DFT results

compound; symmetry; case; theory; remark; surface energy σ [J m-2]
rock-salt ZrO; Fm-3m; (311) surface; PBE; perhaps lowered by a distortion; 0.60